{"formula": "Sb_Si defect near the polar-face SiO₂/4H-SiC interface", "case": "within the 4H-SiC layer, 1.3 Å from its C-polar (0001̄) face adjoining SiO₂ at interface 2, site bonded to 4 C", "xc": "TASK", "remark": "one site in one model; shallow levels aren't counted; includes a wider rearrangement of the stack", "stable charge with the Fermi level at the VBM of 4H-SiC [e]": 1, "stable charge with the Fermi level at the CBM of 4H-SiC [e]": -1}